Calculations on Ti₃NbCN₃ (space group P4/mmm) (using the Ti₃HfCN₃ cell parameters) with PBEsol yield a calculated band gap of 0.00 eV. Calculations on ZnTa₃B₈ (space group P6/mmm) (using the MgTa₃B₈ cell parameters) with HSE06 yield a calculated band gap of 0.00 eV. Calculations on Zr2PtAu (space group P4/mmm) with PBEsol+SOC yield a calculated band gap of 0.00 eV. With PBEsol, we obtain for Cu₂Ga₃ (space group P3̄m1) a calculated band gap of 0.00 eV. Calculations on ordered Hf₀.₅Zr₀.₅Pd₂ (space group F4̄3m) with HSEsol yield a calculated band gap of 0.00 eV. With WC, we obtain for PbSiO₄ (space group P2/c) a calculated band gap of 0.58 eV. With B3PW91, we obtain for ordered Zn₀.₄Hg₀.₆Te (space group I4̄m2) a calculated band gap of 0.90 eV. Calculations on Al5AgSe8 (space group F-43m) with HSE06 yield a calculated band gap of 1.40 eV. Calculations on Mg3Hg3S4Se2 (space group P3m1) (on the lattice of Cd3Hg3S4Se2) with vdW-DF3-opt2 yield a calculated band gap of 0.00 eV. Calculations on TiWCu (space group P4/nmm) (+2.4% biaxial strain in the (110) plane) with HSE06 yield a calculated band gap of 0.00 eV. Calculations on VTaP₂ (space group Pmc2₁) with r2SCAN yield a calculated band gap of 0.00 eV. With HSE12, we obtain for Ag2AuTlTiSe4 (space group P-42m) a calculated band gap of 2.10 eV. With r2SCAN, we obtain for PdAg2Br6 (space group P-31m) (remark: doubtful: the gap is so narrow that the bands may be crossed or inverted) a calculated band gap of 0.11 eV. Calculations on Ni₂AlSi (space group Fm3̄m) (using the Ru₂AlSi cell parameters) with r2SCAN+rVV10 yield a calculated band gap of 0.00 eV. Calculations on MgPb2SnTe4 (space group C2/m) (at 3 GPa) with rMS-RPBEl yield a calculated band gap of 0.31 eV. With r2SCAN0, we obtain for Ag₂HgGeS₃Te (space group Cm) (remark: doubtful) a calculated band gap of 1.75 eV. Calculations on LiCa2AgBr6 (space group R3) (+1.5% uniaxial strain along [1-100]) with r2SCAN yield a calculated band gap of 3.88 eV. Calculations on carbon oxysulfide (space group R3m) (at a pressure of 4.5 GPa) with r2SCANh yield a calculated band gap of 5.32 eV. Calculations on AgAs₃O₆ (space group P2/m) with HSE06 yield a calculated band gap of 0.00 eV. Calculations on CdHg₂Zn₂Te₅ (space group R3m) with HSE06 yield a calculated band gap of 0.77 eV. Calculations on Cd₂MgZn₃O₆ (space group P1) with HSE06 yield a calculated band gap of 2.08 eV. With DD-r2SCANH, we obtain for LiCd₂AlO₄ (space group I4̄2m) a calculated band gap of 4.11 eV. Calculations on Rb4ZnSb2 (space group R-3m) (on the lattice of K4ZnSb2) with DD-RSH-CAM yield a calculated band gap of 2.04 eV. Calculations on Ta₃Mo (space group Immm) with OFR2 yield a calculated band gap of 0.00 eV. Calculations on LiLaNCl (space group R3m) with r2SCAN0 yield a calculated band gap of 4.20 eV. Calculations on ordered AlP₀.₅Sb₀.₅ (space group Pmc2₁) with LDA yield a calculated band gap of 0.78 eV. Calculations on Be₂CdSSe₂ (space group Cmc2₁) (using the Be₂ZnSSe₂ cell parameters) with PBEsol yield a calculated band gap of 2.81 eV. Calculations on IrPtGeSi (space group Pmc21) with HSE06 yield a calculated band gap of 0.00 eV. Calculations on SrCu₂SiS₄ (space group I4̄2m) with PBEsol+D3+SOC yield a calculated band gap of 1.26 eV. As measured, SrCu2SiS4 (trigonal) has a band gap of 3.4 eV. With LDA (VWN), we obtain for MnRh₂Al₃ (space group P4/mmm) ((001) plane strained biaxially by +1.5%) a calculated band gap of 0.00 eV. With ωB97X, we obtain for CdMg2O3 (space group P3m1) a calculated band gap of 7.36 eV. Calculations on Lu3Sb2S (space group P-3m1) (on the lattice of Sc3Sb2S) with HSE06 yield a calculated band gap of 0.00 eV.